Calculated properties

crystal, space group, case, method, average displacement of first-nearest-neighbor atoms away from the defect site [Å], maximum host-atom displacement Δr_max [Å]
scandium indium nitride (ScInN2), P-1, "neutral scandium vacancy defect (site 2 of 2), 24-atom supercell", r2SCAN, 0.160, 0.165
Sn2S2SeTe, P1, "neutral tellurium vacancy defect (site 1 of 2), 24-atom supercell", rVV10, 0.004, 0.484
Al5PAs3Sb, R3m, "neutral Sb-on-P antisite, 40-atom cell", LDA, 0.179, 0.223
Mg2SSe, R-3m, "neutral magnesium vacancy defect, 28-atom supercell", PBE, 0.076, 0.135